Calculated properties

| formula | symmetry | case | functional | remark | result |
|---|---|---|---|---|---|
| Ru2Si | Pnma | Ru excess of 0.2 at.% | r²SCAN + transition-state theory with r²SCAN vibrations | this method missed its lab check on diffusion in compounds; a lower path may exist | Ea of the net-transport (non-tracer) diffusivity of Si along b at 300 °C 3.58 eV; log₁₀ of the b-axis Si diffusivity for net mass transport (not the tracer diffusivity) in cm²/s at 100 °C -49.9; log₁₀ of the b-axis Si diffusivity for net mass transport (not the tracer diffusivity) in cm²/s at 300 °C -33.0; log₁₀ of the b-axis Si diffusivity for net mass transport (not the tracer diffusivity) in cm²/s at 400 °C -28.4; pre-exponential D0 for net mass transport of Si along [010], non-tracer 0.03 cm²/s; b-axis diffusion activation volume of Si for net transport, not tracer diffusion 0.57 atomic volumes |
| Pd2Si | P-62m | stoichiometric compound | r²SCAN + transition-state theory with r²SCAN vibrations | this method missed its lab check on diffusion in compounds; the crystal distorts easily, so it may depend on the cell; a lower path may exist | local Arrhenius slope −kB ∂ln D/∂(1/T) at 300 °C for net-transport, non-tracer D of Si along c 0.55 eV; activation volume ΔV* of the net-transport diffusion coefficient of Si along c (not the tracer coefficient) -0.02 atomic volumes |
| ScSi | Cmcm | stoichiometric compound | RPBE + transition-state theory with r²SCAN vibrations | the same calculation in r2SCAN missed its lab check on diffusion in compounds; a lower path may exist | local Arrhenius slope −kB ∂ln D/∂(1/T) at 300 °C for net-transport, non-tracer D of Si along c 2.54 eV; log10 of the mass-transport (non-tracer) diffusion coefficient of Si along the c axis in cm²/s at 100 °C -35.6; log10 of the mass-transport (non-tracer) diffusion coefficient of Si along the c axis in cm²/s at 300 °C -23.6; log10 of the mass-transport (non-tracer) diffusion coefficient of Si along the c axis in cm²/s at 400 °C -20.3 |
| CaSi | Cmcm | Si excess of 0.2 at.% | RPBE + transition-state theory with r²SCAN vibrations | the same calculation in r2SCAN missed its lab check on diffusion in compounds; a lower path may exist | Ea of the net-transport (non-tracer) diffusivity of Si along b at 300 °C 0.88 eV; log₁₀ of the b-axis Si diffusivity for net mass transport (not the tracer diffusivity) in cm²/s at 100 °C -17.9; log₁₀ of the b-axis Si diffusivity for net mass transport (not the tracer diffusivity) in cm²/s at 300 °C -13.6; log₁₀ of the b-axis Si diffusivity for net mass transport (not the tracer diffusivity) in cm²/s at 400 °C -12.5 |
| PdSi | Pnma | Si excess of 0.2 at.% | PBEsol + transition-state theory with r²SCAN vibrations | the same calculation in r2SCAN missed its lab check on diffusion in compounds; a lower path may exist | Ea of the net-transport (non-tracer) diffusivity of Si along b at 300 °C 1.35 eV; log₁₀ of the b-axis Si diffusivity for net mass transport (not the tracer diffusivity) in cm²/s at 100 °C -25.8; log₁₀ of the b-axis Si diffusivity for net mass transport (not the tracer diffusivity) in cm²/s at 300 °C -19.4; log₁₀ of the b-axis Si diffusivity for net mass transport (not the tracer diffusivity) in cm²/s at 400 °C -17.6 |
| ZrSi | Cmcm | 0.2 at.% excess Zr | r²SCAN + transition-state theory with r²SCAN vibrations | this method missed its lab check on diffusion in compounds; a lower path may exist | local Arrhenius slope −kB ∂ln D/∂(1/T) at 300 °C for net-transport, non-tracer D of Si along c 1.15 eV; log10 of the mass-transport (non-tracer) diffusion coefficient of Si along the c axis in cm²/s at 100 °C -18.9; log10 of the mass-transport (non-tracer) diffusion coefficient of Si along the c axis in cm²/s at 300 °C -13.5; log10 of the mass-transport (non-tracer) diffusion coefficient of Si along the c axis in cm²/s at 400 °C -12.0; frequency factor D0 for net transport of silicon along c, as distinct from tracer diffusion 0.0004 cm²/s; activation volume ΔV* of the net-transport diffusion coefficient of Si along c (not the tracer coefficient) 0.43 atomic volumes |
| Pt2Si | I4/mmm | stoichiometric compound | PBEsol + transition-state theory with r²SCAN vibrations | the same calculation in r2SCAN missed its lab check on diffusion in compounds; a lower path may exist | local Arrhenius slope −kB ∂ln D/∂(1/T) at 300 °C for net-transport, non-tracer D of Si along c 3.85 eV; log10 of the mass-transport (non-tracer) diffusion coefficient of Si along the c axis in cm²/s at 100 °C -52.5; log10 of the mass-transport (non-tracer) diffusion coefficient of Si along the c axis in cm²/s at 300 °C -34.4; log10 of the mass-transport (non-tracer) diffusion coefficient of Si along the c axis in cm²/s at 400 °C -29.4 |
| RhSi | Pnma | Si excess of 0.2 at.% | PBEsol + transition-state theory with r²SCAN vibrations | the same calculation in r2SCAN missed its lab check on diffusion in compounds; a lower path may exist | Ea of the net-transport (non-tracer) diffusivity of Si along b at 300 °C 1.97 eV; log₁₀ of the b-axis Si diffusivity for net mass transport (not the tracer diffusivity) in cm²/s at 100 °C -29.3; log₁₀ of the b-axis Si diffusivity for net mass transport (not the tracer diffusivity) in cm²/s at 300 °C -20.1; log₁₀ of the b-axis Si diffusivity for net mass transport (not the tracer diffusivity) in cm²/s at 400 °C -17.5 |